Computed values

We ran DFT-r2SCAN on Ti diffusion along the Σ7 (0001) twist grain boundary in hcp Ru (remark: this method missed its lab check) and found that its energy penalty for substitutional occupancy by Ti relative to its most stable state there is 0.00 eV and its energy difference between the substitutional Ti–vacancy pair on Ru sites and the most stable state of Ti there is 1.40 eV.